1. Hg3SeTe5Zn3 (P3m1): PET-MAD-S 1.6 (machine-learned potential) lowest optical phonon at the zone centre (negative if imaginary) 18.08 cm⁻¹
2. B4MoNb2Zr (R-3m): PET-OMAD-S (machine-learned potential) lowest optical phonon at the zone centre (negative if imaginary) 138.7 cm⁻¹
3. IrLiSiZr (F-43m): MACE-MPA-0 (machine-learned potential) lowest optical phonon at the zone centre (negative if imaginary) 144.7 cm⁻¹
4. BaHO2V (P4/mmm): MACE-MPA-0 (machine-learned potential) lowest optical phonon at the zone centre (negative if imaginary) 119.4 cm⁻¹
5. CdCr2O6V (R3): r2SCAN lowest optical phonon at the zone centre (negative if imaginary) -1091 cm⁻¹
6. Rb2CaZn2S4 (C2/m): r2SCAN lowest optical phonon at the zone centre (negative if imaginary) 58.61 cm⁻¹
7. Cu3Pt3Rh2 (C222): PBEsol lowest optical phonon at the zone centre (negative if imaginary) 86.11 cm⁻¹
8. GaN4PZn2 (I-4): MACE-MPA-0 (machine-learned potential) lowest optical phonon at the zone centre (negative if imaginary) 160.9 cm⁻¹
9. NiPt5Zn4 (P4/mmm): PET-OMat-S (machine-learned potential) lowest optical phonon at the zone centre (negative if imaginary) 39.46 cm⁻¹
10. ordered NaIn0.5Al0.5S2 (I-4): PBEsol lowest optical phonon at the zone centre (negative if imaginary) 84.66 cm⁻¹, mean electronic relative permittivity 4.429, long-wavelength refractive index (mean over directions) 2.104, birefringence (extraordinary less ordinary index) 0.009
11. InLiZn (C2/m): PET-OMAD-S (machine-learned potential) lowest optical phonon at the zone centre (negative if imaginary) 51.57 cm⁻¹
12. BiIn2LaSe4 (P2/m): PBEsol lowest optical phonon at the zone centre (negative if imaginary) 31.82 cm⁻¹, reflectance at 589 nm 48.18 %, refractive index at 589 nm 4.089, extinction coefficient at 589 nm 2.380, refractive index at 193 nm 0.915, extinction coefficient at 193 nm 1.889